Simulation summary

Bi₂PdCs₂ (Cmcm, #63) | r²SCAN | density 6.28 g/cm³ | energy above competing phases -57 meV/atom | cohesive energy 2.52 eV/atom
PbCuF4 (I4/mcm) | r²SCAN | density 6.53 g/cm³ | energy above competing phases -8 meV/atom | cohesive energy 3.91 eV/atom
rubidium tetrabromoaurate (C2/c, #15) | HSE | calculated least direct gap 2.49 eV
Mg2HfSe4 (Imma) | r²SCAN | density 5.20 g/cm³ | energy above competing phases 45 meV/atom | cohesive energy 4.31 eV/atom
CdCuBS₃ (C222₁, #20) | HSEsol | energy of formation -0.53 eV per atom
half-Heusler BiNiSm | GGA-PBEsol | energy of formation -0.71 eV per atom
GdCuF6 (I4/m) | r²SCAN | density 4.27 g/cm³ | cohesive energy 4.60 eV/atom
Be₄MnSc (P6₃mc, #186) | r²SCAN | net moment 0.00 μB per atom
zinc blende manganese(II) sulfide | r2SCAN+rVV10 | calculated band gap 2.00 eV
RbLiN₂O₆ (P1, #1) | r²SCAN | calculated band gap 3.58 eV
cobalt phosphosulfide (P2₁/c, #14) | r²SCAN | energy of formation -0.61 eV per atom
Zn₂Ni₂Mn (P4/m, #83), double counting: fixed, kelvin: 600 | PBEsol+DMFT at 600 K with a fixed double counting | magnetic ions' share of the states at the poorer edge of the gap by DMFT, taken as 0 if there is no gap or a wide band sets it 0.0 %
Ni2VSe4 (Cm) | r²SCAN | volume 17.9 Å³ per atom
(Cl₂)₂·H₂O (Fdd2, #43) | r2SCAN+D4 | calculated band gap 2.74 eV
strontium metaantimonate (P6₃/mcm, #193) | r²SCAN | energy of formation -2.08 eV per atom
Ir₅Y₇Te₈ (Amm2, #38) | r2SCAN+rVV10 | bulk modulus 72 GPa